Within WC+SOC, TiNbMo2 in Fm-3m, cubic is found to have a density of states within about 0.2 eV of the Fermi energy of 1.091 states/eV per atom and an average electron speed at the Fermi level of 5.070 10⁵ m/s.

NbNiSi in P4/nmm, tetragonal was studied in r2SCAN, where its ρ0 × λ (∥ c) equals 6.505 10⁻¹⁶ Ω m².

Within HISS, CuTaAl6 in P4/mmm, tetragonal (using the TiTaAl6 cell parameters) is found to have a computed VBM–CBM gap of 0.00 eV.

Sc2N in P-3m1 was studied in MS-B86bl, where its density of states within about 0.2 eV of the Fermi energy equals 0.883 states/eV per atom and its average electron speed at the Fermi level equals 2.483 10⁵ m/s.

Within LDA, HgCdSSe in P6_3mc, hexagonal (remark: without LO-TO splitting) is found to have a highest optical phonon frequency at Γ of 283 cm^-1.

Pt3Ge2 in P-3m1, trigonal was studied in PBEsol (remark: doubtful: the cells may differ in a second way, such as a distortion that only some of them made, so their differences needn't come from the stated change), where its ρ0 × λ (∥ c) equals 12.44 10⁻¹⁶ Ω m².

Within r2SCAN+SOC, BaZnGeSi2 in I-4m2, tetragonal is found to have an average volume per atom of 21.3 Å^3/atom.

Within PBEsol, Ca4PtPd in C2/m is found to have an average Ca-site bond length (3 nearest neighbors) of 2.820 Å.